| crystal | symmetry | functional | density ρ [g/cc] | ⟨d$_{NN}$⟩ [Å] | unit-cell parameter a [Å] | unit-cell parameter c [Å] | average distance from the P site to its 4 nearest neighbors [Å] |
|---|---|---|---|---|---|---|---|
| POCl | P4/nmm | HSE06+D3 | 3.132 | 2.225 | 3.341 | 7.829 | 1.970 |